Calculated properties

[SOGGA] Heusler NbCo₂Al, (110) surface, 4.2 Å film: vacuum work function = 4.40 eV
[r²SCAN] hexagonal Mg₂RuGa intermetallic (P6₃/mmc), cobalt incorporated on the ruthenium sublattice, 1 in 8: cell parameter a = 4.300 Å, lattice parameter c = 8.688 Å, average distance from the dopant site to its 3 nearest neighbors = 2.414 Å, atomic volume change ΔΩ/Ω0 = -0.727 %
[HSE06] cubic Au₃Cu intermetallic (Pm-3m), palladium incorporated on the copper sublattice, 1 in 8: mean density of states in a window of roughly ±0.4 eV centred on EF = 0.236 states/eV per atom
[MS1] monoclinic ordered Cd₀.₂Hg₀.₈Se₀.₃S₀.₅Te₀.₂ (C2) (remark: doubtful: it includes the strain energy of another functional's geometry): enthalpy of mixing ΔH_mix from the I-4m2 end members CdHg₄Se₄Te and CdHg₄S₄Te = 12.42 meV atom⁻¹
[BEEF-vdW] 1T-VSe₂ (remark: doubtful: it relaxed to a cell whose proportions differ from the given one's by over 8%): mean density of states in a window of roughly ±0.4 eV centred on EF = 0.671 states/eV per atom, spin polarisation near the Fermi level = 27.83 %, maximum atom-resolved spin moment = 0.867 Bohr magnetons
[HISS+SOC] monoclinic NaTaBr₆ (sodium tantalum bromide) (C2/m), ultrathin sheet, 1 layer: VBM depth below vacuum = 8.10 eV
[TM] tetragonal Rb₂MnF₅ (rubidium manganese fluoride) (P4/mmm) (remark: not the ground state): formation energy from the elements = -2.79 eV/atom
[HSEsol] tetragonal Ca₂Pt₃CuGa₄ intermetallic (P-4m2), lanthanum incorporated on the calcium sublattice, 1 in 8: mean density of states in a window of roughly ±0.4 eV centred on EF = 0.388 states/eV per atom
[LDA] trigonal ZrOsAs (zirconium osmium arsenide) (P31m), phosphorus incorporated on the arsenic sublattice (next to 6 Os and 3 Zr), 1 in 9 (remark: doubtful: it includes the strain energy of another functional's geometry): energy of substitution = -1.10 eV
[SCAN+rVV10] triclinic ordered In₀.₁₂₅Ga₀.₃₇₅Al₀.₅N (P1), neutral antisite aluminum on the gallium sublattice (site 2 of 3), 32-atom cell, from the pure elements (remark: doubtful: it includes the strain energy of another functional's geometry): formation energy E_f = -2.08 eV
[r²SCAN] Sn3Ge5 (P-43m): mean density of states in a window of roughly ±0.4 eV centred on EF = 0.058 states/eV per atom
[HSE06] rhombohedral Ti₂S₃ (titanium sulfide) (R-3), phosphorus incorporated on the sulfur sublattice, 1 in 18: energy of substitution = 1.24 eV
[PET-MAD-S 1.6+D3(BJ) (machine-learned potential)] stannite Cu₂CdSnSe₄ (I-42m), arsenic incorporated on the selenium sublattice, 1 in 16: energy of substitution = 1.07 eV
[r2SCAN+rVV10] rhombohedral PtTe (platinum telluride) (R-3m), tungsten incorporated on the platinum sublattice, 1 in 14: cell parameter a = 3.973 Å, lattice parameter c = 20.26 Å, average distance from the dopant site to its 6 nearest neighbors = 2.658 Å, atomic volume change ΔΩ/Ω0 = 0.653 %
[r2SCAN+D4] scheelite-type LiBiF₄, sulfur incorporated on the fluorine sublattice, 1 in 16: energy of substitution = 5.33 eV
[SevenNet-l3i5 (machine-learned potential)] cubic MgYNiCu intermetallic (F-43m): Voigt–Reuss–Hill shear modulus = 22.98 GPa, Young's modulus (Voigt–Reuss–Hill average) = 62.70 GPa, C11 = 107.9 GPa, C12 = 61.68 GPa, C44 = 22.89 GPa, VRH Poisson's ratio = 0.364